Computed values

| formula | symmetry | method | result |
|---|---|---|---|
| La4ZnAl3 | P4/mmm | r2SCAN meta-GGA | bare Drude plasma energy 3.10 eV; lowest plasmon frequency 11.95 eV; Q_LSP (−ε′/ε″) at 633 nm 0.11; αs (opaque sample) 39 %; visible light transmission (VLT) through a 10 nm film 17 %; energy width ΔE of the hyperbolic window 0.00 eV |
| La2InSi2 | Pbam | r2SCAN meta-GGA | bare Drude plasma energy 2.55 eV; minimum unscreened ħω_p over polarizations 1.75 eV; lowest plasmon frequency 13.53 eV; αs (opaque sample) 44 %; visible light transmission (VLT) through a 10 nm film 21 %; energy width ΔE of the hyperbolic window 0.00 eV |
| Sc2RhPtGa4 | Amm2 | r2SCAN meta-GGA | bare Drude plasma energy 4.58 eV; minimum unscreened ħω_p over polarizations 4.07 eV; lowest plasmon frequency 14.56 eV; Q_LSP (−ε′/ε″) at 633 nm 0.13; αs (opaque sample) 43 %; visible light transmission (VLT) through a 10 nm film 29 % |
| Zn2GaTe4 | I-42m | r²SCAN+rVV10 | bare Drude plasma energy 3.04 eV; minimum unscreened ħω_p over polarizations 2.95 eV; lowest plasmon frequency 15.28 eV; αs (opaque sample) 69 %; visible light transmission (VLT) through a 10 nm film 79 %; energy width ΔE of the hyperbolic window 0.00 eV |
| CaLa2ZrAs4 | P2/m | r²SCAN+rVV10 | bare Drude plasma energy 1.64 eV; minimum unscreened ħω_p over polarizations 1.50 eV; lowest plasmon frequency 10.87 eV; αs (opaque sample) 61 %; visible light transmission (VLT) through a 10 nm film 39 %; energy width ΔE of the hyperbolic window 0.00 eV |
| LaPd3Bi3 | P6_3/m | r²SCAN+rVV10 | bare Drude plasma energy 2.77 eV; minimum unscreened ħω_p over polarizations 2.50 eV; lowest plasmon frequency 11.87 eV; Q_LSP (−ε′/ε″) at 633 nm 0.06; αs (opaque sample) 45 %; visible light transmission (VLT) through a 10 nm film 29 % |
| Sc2Co2Sn | Cmmm | r2SCAN meta-GGA | bare Drude plasma energy 4.47 eV; minimum unscreened ħω_p over polarizations 2.62 eV; lowest plasmon frequency 14.38 eV; αs (opaque sample) 44 %; visible light transmission (VLT) through a 10 nm film 24 %; energy width ΔE of the hyperbolic window 0.00 eV |
| La5IrSn2 | Pbam | r2SCAN meta-GGA | bare Drude plasma energy 1.79 eV; minimum unscreened ħω_p over polarizations 1.44 eV; lowest plasmon frequency 11.99 eV; αs (opaque sample) 50 %; visible light transmission (VLT) through a 10 nm film 32 %; energy width ΔE of the hyperbolic window 0.00 eV |
| Y2AsO | R-3m | r2SCAN meta-GGA | bare Drude plasma energy 4.20 eV; minimum unscreened ħω_p over polarizations 3.73 eV; lowest plasmon frequency 1.54 eV; interband absorption onset energy 0.76 eV; width of the transparency window above the plasmon 0.03 eV; αs (opaque sample) 57 % |
| Sc2IrPt3Sn4 | P-4m2 | r2SCAN meta-GGA | bare Drude plasma energy 3.71 eV; minimum unscreened ħω_p over polarizations 3.58 eV; lowest plasmon frequency 14.70 eV; αs (opaque sample) 44 %; visible light transmission (VLT) through a 10 nm film 22 %; energy width ΔE of the hyperbolic window 0.00 eV |
| La2Ni4ZnSb3 | P-4m2 | r2SCAN meta-GGA | bare Drude plasma energy 3.61 eV; minimum unscreened ħω_p over polarizations 2.80 eV; lowest plasmon frequency 14.71 eV; αs (opaque sample) 49 %; visible light transmission (VLT) through a 10 nm film 32 %; energy width ΔE of the hyperbolic window 0.00 eV |
| Sr2SnN | Cmcm | r²SCAN+rVV10 | bare Drude plasma energy 3.73 eV; minimum unscreened ħω_p over polarizations 0.42 eV; lowest plasmon frequency 7.46 eV; αs (opaque sample) 53 %; visible light transmission (VLT) through a 10 nm film 40 %; energy width ΔE of the hyperbolic window 1.70 eV |
| Mg5Pt4Sn | P4/mmm | r2SCAN meta-GGA | bare Drude plasma energy 6.48 eV; minimum unscreened ħω_p over polarizations 5.70 eV; lowest plasmon frequency 14.49 eV; Q_LSP (−ε′/ε″) at 633 nm 0.91; αs (opaque sample) 26 %; visible light transmission (VLT) through a 10 nm film 24 % |
| MgNb4Rh5 | P4/mmm | r2SCAN meta-GGA | bare Drude plasma energy 6.21 eV; minimum unscreened ħω_p over polarizations 5.47 eV; lowest plasmon frequency 9.89 eV; Q_LSP (−ε′/ε″) at 633 nm 0.05; αs (opaque sample) 34 %; visible light transmission (VLT) through a 10 nm film 15 % |
| PdTi3Se6 | R-3 | r2SCAN meta-GGA | bare Drude plasma energy 1.93 eV; lowest plasmon frequency 19.79 eV; αs (opaque sample) 56 %; visible light transmission (VLT) through a 10 nm film 40 %; energy width ΔE of the hyperbolic window 0.00 eV; average imaginary part of the interband relative permittivity (800–2500 nm) 21 |
| Pd5Si3 | C2/c | r2SCAN meta-GGA | bare Drude plasma energy 3.74 eV; minimum unscreened ħω_p over polarizations 3.05 eV; lowest plasmon frequency 17.83 eV; Q_LSP (−ε′/ε″) at 633 nm 0.16; αs (opaque sample) 42 %; visible light transmission (VLT) through a 10 nm film 28 % |